DFT results

| formula | space group | theory | result |
|---|---|---|---|
| SrCrF6 | C2/m | r²SCAN+U | Curie temperature TC 5.6 K; magnetic transition temperature from mean-field theory (MFT) 7.6 K; ΘCW 7.6 K; spin-wave bandwidth 3.6 meV; spin stiffness D 7.5 meV Å²; magnetic exchange stiffness (Aex) 0.06 pJ/m |
| RbNbH2Cl8 | P-1 | r²SCAN+rVV10 | conduction-band effective mass 5.40 m_e |
| Na2Ti3Cl8 | C2/m | r²SCAN+U | number of 3d electrons per titanium atom in filled states 2.6; centroid of the occupied Ti 3d PDOS (E_VBM = 0) -1.37 eV; number of 3p electrons per chlorine atom in filled states 5.6; centroid of the occupied Cl 3p PDOS (E_VBM = 0) -4.44 eV |
| KMo2O2Cl7 | C2/c | r²SCAN+U+rVV10 | principal EFG component Vzz at the K site -0.87 ×10²¹ V/m²; K quadrupolar asymmetry parameter ηQ 0.58; magnitude of the K quadrupole coupling constant 1.27 MHz; highest ν_NQR(K) 0.670 MHz; principal EFG component Vzz at the Mo site 11.7 ×10²¹ V/m²; Mo quadrupolar asymmetry parameter ηQ 0.51 |
| BaSr2CrF8 | P-1 | r²SCAN+U | stiffness matrix element C24 -10.6 GPa; stiffness matrix element C25 0.3 GPa; stiffness matrix element C26 0.7 GPa; stiffness matrix element C34 -2.2 GPa; stiffness matrix element C35 1.0 GPa; stiffness matrix element C36 0.6 GPa |
| C28H34CuN4O6 | P-1 | r²SCAN+rVV10 | calculated Eg 1.94 eV |
| Mg5NiAg6 | Immm | DFT-r2SCAN | imaginary part of the dielectric constant due to interband transitions at 0.5 eV 67; imaginary part of the dielectric constant due to interband transitions at 0.75 eV 43; imaginary part of the dielectric constant due to interband transitions at 1 eV 31; imaginary part of the dielectric constant due to interband transitions at 1.25 eV 29; imaginary part of the dielectric constant due to interband transitions at 1.5 eV 20; imaginary part of the dielectric constant due to interband transitions at 2 eV 10 |
| CrV2Te2Se4 | Pc | r²SCAN+rVV10 | principal EFG component Vzz at the Cr site -2.27 ×10²¹ V/m²; Cr quadrupolar asymmetry parameter ηQ 0.42; magnitude of the Cr quadrupole coupling constant 8.22 MHz; highest ν_NQR(Cr) 4.23 MHz |
| Sc2H2BrCl3 | P3m1 | r²SCAN+rVV10 | mean atomic volume 17.4 Å3/atom |
| LaMnRu | Imma | DFT-r2SCAN | La 5d projected DOS at the Fermi level (states/eV per La atom) 0.48; La 4f projected DOS at the Fermi level (states/eV per La atom) 0.087; Mn 3d projected DOS at the Fermi level (states/eV per Mn atom) 0.44; Ru 4d projected DOS at the Fermi level (states/eV per Ru atom) 0.61 |
| Cd2UOsO8 | Cmmm | r²SCAN shifted to the HSE06 gap | static refractive index n(0) 2.43; high-frequency dielectric constant 5.90; n at 589 nm 2.50; optical birefringence (λ → ∞) 0.473; refractive-index anisotropy at 589 nm 0.667; direct absorption onset at α = 1 μm⁻¹ 1.65 eV |
| RbAu4Ga4 | I4/m | DFT-r2SCAN | imaginary part of the dielectric constant due to interband transitions at 0.5 eV 12; imaginary part of the dielectric constant due to interband transitions at 0.75 eV 20; imaginary part of the dielectric constant due to interband transitions at 1 eV 31; imaginary part of the dielectric constant due to interband transitions at 1.25 eV 29; imaginary part of the dielectric constant due to interband transitions at 1.5 eV 29; imaginary part of the dielectric constant due to interband transitions at 2 eV 32 |
| YNiZn11 | C2/m | DFT-r2SCAN | R at λ = 450 nm 61 %; R at λ = 550 nm 57 %; R at λ = 633 nm 59 %; R at λ = 650 nm 59 % |
| NiSi3P2 | P1 | DFT-HSE06 | calculated Eg 0.00 eV |
| Ga3AlP4 | I-42m | r²SCAN with spin–orbit coupling | valence-band ΔSO 0.075 eV; magnitude of the valence-band spin splitting 0.00 meV; conduction-electron spin splitting 1 meV |
| MgSO4·5H2O | P-1 | r²SCAN+rVV10 | principal EFG component Vzz at the S site 1.45 ×10²¹ V/m²; S quadrupolar asymmetry parameter ηQ 0.62; magnitude of the S quadrupole coupling constant 2.44 MHz; highest ν_NQR(S) 1.30 MHz |